Computed values

| formula | system | theory | remark | quadrupole coupling eQVzz/h of ¹⁰¹Ru [MHz] |
|---|---|---|---|---|
| α-Al2O3 | Ru_Al defect, charge 0, spin 1/2, about C3 symmetry, nucleus: Ru with 6 O at 2.00 to 2.03 Å, part of the defect and with the most spin | DD-PBE0 on HSE06 geometries | not checked against measurements | 214 |